crystal & space group & method & result \\
\hline
MnVF$_{5}$·2H$_{2}$O & Imma & r2SCAN+U & r.m.s. amplitude of vibration of fluorine parallel to the a axis at 298 K 0.111 Å; RMS atomic displacement (F, b axis, 298 K) 0.132 Å; square root of the c-axis mean-square displacement (MSD) of F at 298 K 0.138 Å \\
NiY$_{2}$BaO$_{5}$ & Immm & r2SCAN+U & r.m.s. amplitude of vibration of nickel parallel to the a axis at 298 K 0.050 Å; RMS atomic displacement (Ni, b axis, 298 K) 0.088 Å; square root of the c-axis mean-square displacement (MSD) of Ni at 298 K 0.076 Å; r.m.s. amplitude of vibration of oxygen parallel to the a axis at 298 K 0.086 Å; RMS atomic displacement (O, b axis, 298 K) 0.094 Å; square root of the c-axis mean-square displacement (MSD) of O at 298 K 0.083 Å \\
BaAsF$_{5}$ & Pbcm & DFT-r2SCAN & r.m.s. amplitude of vibration of fluorine parallel to the a axis at 298 K 0.166 Å; RMS atomic displacement (F, b axis, 298 K) 0.170 Å; square root of the c-axis mean-square displacement (MSD) of F at 298 K 0.152 Å \\
WZn$_{2}$MgN$_{4}$ & I$\bar{4}$2m & DFT-r2SCAN & square root of the c-axis mean-square displacement (MSD) of Mg at 298 K 0.087 Å; root mean square atomic displacement (Mg, ⊥ c, 298 K) 0.073 Å; square root of the c-axis mean-square displacement (MSD) of Zn at 298 K 0.079 Å; root mean square atomic displacement (Zn, ⊥ c, 298 K) 0.078 Å; square root of the c-axis mean-square displacement (MSD) of W at 298 K 0.059 Å; root mean square atomic displacement (W, ⊥ c, 298 K) 0.054 Å \\
CuErS$_{2}$ & Pnma & DFT-r2SCAN & r.m.s. amplitude of vibration of erbium parallel to the a axis at 298 K 0.088 Å; RMS atomic displacement (Er, b axis, 298 K) 0.082 Å; square root of the c-axis mean-square displacement (MSD) of Er at 298 K 0.093 Å; r.m.s. amplitude of vibration of copper parallel to the a axis at 298 K 0.132 Å; RMS atomic displacement (Cu, b axis, 298 K) 0.138 Å; square root of the c-axis mean-square displacement (MSD) of Cu at 298 K 0.117 Å \\
AlAuS$_{2}$ & R$\bar{3}$m & DFT-r2SCAN & square root of the c-axis mean-square displacement (MSD) of Au at 298 K 0.072 Å; root mean square atomic displacement (Au, ⊥ c, 298 K) 0.142 Å; square root of the c-axis mean-square displacement (MSD) of Al at 298 K 0.090 Å; root mean square atomic displacement (Al, ⊥ c, 298 K) 0.086 Å; square root of the c-axis mean-square displacement (MSD) of S at 298 K 0.070 Å; root mean square atomic displacement (S, ⊥ c, 298 K) 0.087 Å \\
CoCaP$_{2}$O$_{7}$ & P$\bar{1}$ & r2SCAN+U & r.m.s. amplitude of vibration of calcium parallel to the a axis at 298 K 0.121 Å; RMS atomic displacement (Ca, b axis, 298 K) 0.085 Å; square root of the c-axis mean-square displacement (MSD) of Ca at 298 K 0.107 Å; r.m.s. amplitude of vibration of cobalt parallel to the a axis at 298 K 0.079 Å; RMS atomic displacement (Co, b axis, 298 K) 0.086 Å; square root of the c-axis mean-square displacement (MSD) of Co at 298 K 0.077 Å \\
RbBe2P3O10 & C2/c & DFT-r2SCAN & r.m.s. amplitude of vibration of phosphorus parallel to the a axis at 298 K 0.084 Å; RMS atomic displacement (P, b axis, 298 K) 0.083 Å; square root of the c-axis mean-square displacement (MSD) of P at 298 K 0.087 Å; r.m.s. amplitude of vibration of oxygen parallel to the a axis at 298 K 0.107 Å; RMS atomic displacement (O, b axis, 298 K) 0.104 Å; square root of the c-axis mean-square displacement (MSD) of O at 298 K 0.108 Å \\
CaMg$_{2}$P$_{2}$O$_{8}$ & P$\bar{3}$ & DFT-r2SCAN & square root of the c-axis mean-square displacement (MSD) of Ca at 298 K 0.091 Å; root mean square atomic displacement (Ca, ⊥ c, 298 K) 0.094 Å; square root of the c-axis mean-square displacement (MSD) of Mg at 298 K 0.090 Å; root mean square atomic displacement (Mg, ⊥ c, 298 K) 0.092 Å; square root of the c-axis mean-square displacement (MSD) of P at 298 K 0.087 Å; root mean square atomic displacement (P, ⊥ c, 298 K) 0.080 Å \\
GeIrS & P2$_{1}$/c & DFT-r2SCAN & r.m.s. amplitude of vibration of sulfur parallel to the a axis at 298 K 0.062 Å; RMS atomic displacement (S, b axis, 298 K) 0.060 Å; square root of the c-axis mean-square displacement (MSD) of S at 298 K 0.062 Å \\
ordered Sn$_{0.875}$Ge$_{0.125}$O$_{2}$ & Immm & DFT-r2SCAN & r.m.s. amplitude of vibration of oxygen parallel to the a axis at 298 K 0.077 Å; RMS atomic displacement (O, b axis, 298 K) 0.079 Å; square root of the c-axis mean-square displacement (MSD) of O at 298 K 0.062 Å \\
Ti$_{2}$Ba$_{5}$N$_{6}$ & P$\bar{1}$ & DFT-r2SCAN & r.m.s. amplitude of vibration of barium parallel to the a axis at 298 K 0.101 Å; RMS atomic displacement (Ba, b axis, 298 K) 0.099 Å; square root of the c-axis mean-square displacement (MSD) of Ba at 298 K 0.099 Å; r.m.s. amplitude of vibration of titanium parallel to the a axis at 298 K 0.078 Å; RMS atomic displacement (Ti, b axis, 298 K) 0.070 Å; square root of the c-axis mean-square displacement (MSD) of Ti at 298 K 0.077 Å \\
Tb$_{2}$Te$_{4}$O$_{11}$ & C2/c & DFT-r2SCAN & r.m.s. amplitude of vibration of terbium parallel to the a axis at 298 K 0.069 Å; RMS atomic displacement (Tb, b axis, 298 K) 0.076 Å; square root of the c-axis mean-square displacement (MSD) of Tb at 298 K 0.082 Å; r.m.s. amplitude of vibration of tellurium parallel to the a axis at 298 K 0.081 Å; RMS atomic displacement (Te, b axis, 298 K) 0.081 Å; square root of the c-axis mean-square displacement (MSD) of Te at 298 K 0.080 Å \\
MnMg$_{3}$Se$_{4}$ & Pmn2$_{1}$ & r2SCAN+rVV10 & r.m.s. amplitude of vibration of magnesium parallel to the a axis at 298 K 0.125 Å; RMS atomic displacement (Mg, b axis, 298 K) 0.126 Å; square root of the c-axis mean-square displacement (MSD) of Mg at 298 K 0.131 Å; r.m.s. amplitude of vibration of manganese parallel to the a axis at 298 K 0.125 Å; RMS atomic displacement (Mn, b axis, 298 K) 0.125 Å; square root of the c-axis mean-square displacement (MSD) of Mn at 298 K 0.131 Å \\
dibarium germanate & Pnma & DFT-r2SCAN & r.m.s. amplitude of vibration of oxygen parallel to the a axis at 298 K 0.124 Å; RMS atomic displacement (O, b axis, 298 K) 0.114 Å; square root of the c-axis mean-square displacement (MSD) of O at 298 K 0.110 Å \\
BaSe2S & P-421m & r2SCAN+rVV10 & square root of the c-axis mean-square displacement (MSD) of Ba at 298 K 0.102 Å; root mean square atomic displacement (Ba, ⊥ c, 298 K) 0.130 Å; square root of the c-axis mean-square displacement (MSD) of Se at 298 K 0.128 Å; root mean square atomic displacement (Se, ⊥ c, 298 K) 0.111 Å; square root of the c-axis mean-square displacement (MSD) of S at 298 K 0.116 Å; root mean square atomic displacement (S, ⊥ c, 298 K) 0.124 Å \\
Y$_{2}$Si$_{3}$O$_{3}$N$_{4}$ melilite & - & DFT-r2SCAN & square root of the c-axis mean-square displacement (MSD) of N at 298 K 0.071 Å; root mean square atomic displacement (N, ⊥ c, 298 K) 0.080 Å \\
SnCr$_{2}$SrO$_{6}$ & R3 & r2SCAN+U & square root of the c-axis mean-square displacement (MSD) of Sr at 298 K 0.089 Å; root mean square atomic displacement (Sr, ⊥ c, 298 K) 0.069 Å; square root of the c-axis mean-square displacement (MSD) of Cr at 298 K 0.058 Å; root mean square atomic displacement (Cr, ⊥ c, 298 K) 0.054 Å; square root of the c-axis mean-square displacement (MSD) of Sn at 298 K 0.059 Å; root mean square atomic displacement (Sn, ⊥ c, 298 K) 0.054 Å \\
SnYF$_{7}$ & P2$_{1}$/c & DFT-r2SCAN & r.m.s. amplitude of vibration of yttrium parallel to the a axis at 298 K 0.072 Å; RMS atomic displacement (Y, b axis, 298 K) 0.074 Å; square root of the c-axis mean-square displacement (MSD) of Y at 298 K 0.075 Å; r.m.s. amplitude of vibration of tin parallel to the a axis at 298 K 0.074 Å; RMS atomic displacement (Sn, b axis, 298 K) 0.075 Å; square root of the c-axis mean-square displacement (MSD) of Sn at 298 K 0.070 Å \\
Er2(SeO3)3 & P-1 & DFT-r2SCAN & r.m.s. amplitude of vibration of oxygen parallel to the a axis at 298 K 0.120 Å; RMS atomic displacement (O, b axis, 298 K) 0.125 Å; square root of the c-axis mean-square displacement (MSD) of O at 298 K 0.108 Å \\
VOCl & Pmmn & r2SCAN+U+rVV10 & r.m.s. amplitude of vibration of chlorine parallel to the a axis at 298 K 0.087 Å; RMS atomic displacement (Cl, b axis, 298 K) 0.162 Å; square root of the c-axis mean-square displacement (MSD) of Cl at 298 K 0.101 Å \\
InZn$_{2}$PN$_{4}$ & Pmn2$_{1}$ & DFT-r2SCAN & r.m.s. amplitude of vibration of phosphorus parallel to the a axis at 298 K 0.053 Å; RMS atomic displacement (P, b axis, 298 K) 0.054 Å; square root of the c-axis mean-square displacement (MSD) of P at 298 K 0.054 Å; r.m.s. amplitude of vibration of nitrogen parallel to the a axis at 298 K 0.066 Å; RMS atomic displacement (N, b axis, 298 K) 0.066 Å; square root of the c-axis mean-square displacement (MSD) of N at 298 K 0.066 Å \\
SnLaF$_{7}$ & P2$_{1}$/c & DFT-r2SCAN & r.m.s. amplitude of vibration of fluorine parallel to the a axis at 298 K 0.137 Å; RMS atomic displacement (F, b axis, 298 K) 0.144 Å; square root of the c-axis mean-square displacement (MSD) of F at 298 K 0.137 Å \\
X1-neodymium oxyorthosilicate & - & DFT-r2SCAN & r.m.s. amplitude of vibration of neodymium parallel to the a axis at 298 K 0.069 Å; RMS atomic displacement (Nd, b axis, 298 K) 0.075 Å; square root of the c-axis mean-square displacement (MSD) of Nd at 298 K 0.062 Å; r.m.s. amplitude of vibration of silicon parallel to the a axis at 298 K 0.062 Å; RMS atomic displacement (Si, b axis, 298 K) 0.073 Å; square root of the c-axis mean-square displacement (MSD) of Si at 298 K 0.064 Å \\
NiYSi & Pnma & DFT-r2SCAN & r.m.s. amplitude of vibration of yttrium parallel to the a axis at 298 K 0.070 Å; RMS atomic displacement (Y, b axis, 298 K) 0.074 Å; square root of the c-axis mean-square displacement (MSD) of Y at 298 K 0.075 Å; r.m.s. amplitude of vibration of nickel parallel to the a axis at 298 K 0.103 Å; RMS atomic displacement (Ni, b axis, 298 K) 0.077 Å; square root of the c-axis mean-square displacement (MSD) of Ni at 298 K 0.080 Å \\
monoclinic Cr$_{2}$NaK$_{3}$O$_{8}$ & - & DFT-r2SCAN & r.m.s. amplitude of vibration of potassium parallel to the a axis at 298 K 0.165 Å; RMS atomic displacement (K, b axis, 298 K) 0.145 Å; square root of the c-axis mean-square displacement (MSD) of K at 298 K 0.130 Å; r.m.s. amplitude of vibration of sodium parallel to the a axis at 298 K 0.113 Å; RMS atomic displacement (Na, b axis, 298 K) 0.118 Å; square root of the c-axis mean-square displacement (MSD) of Na at 298 K 0.127 Å \\
Y$_{3}$O$_{3}$Se & R$\bar{3}$ & DFT-r2SCAN & square root of the c-axis mean-square displacement (MSD) of Y at 298 K 0.070 Å; root mean square atomic displacement (Y, ⊥ c, 298 K) 0.068 Å; square root of the c-axis mean-square displacement (MSD) of O at 298 K 0.077 Å; root mean square atomic displacement (O, ⊥ c, 298 K) 0.079 Å; square root of the c-axis mean-square displacement (MSD) of Se at 298 K 0.067 Å; root mean square atomic displacement (Se, ⊥ c, 298 K) 0.078 Å \\
Cu$_{3}$SrO$_{4}$ & Cmmm & DFT-r2SCAN & r.m.s. amplitude of vibration of oxygen parallel to the a axis at 298 K 0.074 Å; RMS atomic displacement (O, b axis, 298 K) 0.073 Å; square root of the c-axis mean-square displacement (MSD) of O at 298 K 0.139 Å \\
CaSrBa$_{2}$Sb$_{2}$O & Immm & r2SCAN+rVV10 & r.m.s. amplitude of vibration of calcium parallel to the a axis at 298 K 0.104 Å; RMS atomic displacement (Ca, b axis, 298 K) 0.101 Å; square root of the c-axis mean-square displacement (MSD) of Ca at 298 K 0.110 Å; r.m.s. amplitude of vibration of antimony parallel to the a axis at 298 K 0.093 Å; RMS atomic displacement (Sb, b axis, 298 K) 0.099 Å; square root of the c-axis mean-square displacement (MSD) of Sb at 298 K 0.096 Å \\
calcium metatantalate & C2/m & DFT-r2SCAN & r.m.s. amplitude of vibration of calcium parallel to the a axis at 298 K 0.101 Å; RMS atomic displacement (Ca, b axis, 298 K) 0.084 Å; square root of the c-axis mean-square displacement (MSD) of Ca at 298 K 0.078 Å; r.m.s. amplitude of vibration of tantalum parallel to the a axis at 298 K 0.062 Å; RMS atomic displacement (Ta, b axis, 298 K) 0.055 Å; square root of the c-axis mean-square displacement (MSD) of Ta at 298 K 0.067 Å \\
AgTeO$_{4}$ & P2$_{1}$/c & DFT-r2SCAN & r.m.s. amplitude of vibration of silver parallel to the a axis at 298 K 0.085 Å; RMS atomic displacement (Ag, b axis, 298 K) 0.077 Å; square root of the c-axis mean-square displacement (MSD) of Ag at 298 K 0.072 Å; r.m.s. amplitude of vibration of tellurium parallel to the a axis at 298 K 0.062 Å; RMS atomic displacement (Te, b axis, 298 K) 0.053 Å; square root of the c-axis mean-square displacement (MSD) of Te at 298 K 0.051 Å \\
SrLu2O4 & Pnma & DFT-r2SCAN & r.m.s. amplitude of vibration of strontium parallel to the a axis at 298 K 0.076 Å; RMS atomic displacement (Sr, b axis, 298 K) 0.073 Å; square root of the c-axis mean-square displacement (MSD) of Sr at 298 K 0.078 Å; r.m.s. amplitude of vibration of lutetium parallel to the a axis at 298 K 0.065 Å; RMS atomic displacement (Lu, b axis, 298 K) 0.058 Å; square root of the c-axis mean-square displacement (MSD) of Lu at 298 K 0.062 Å \\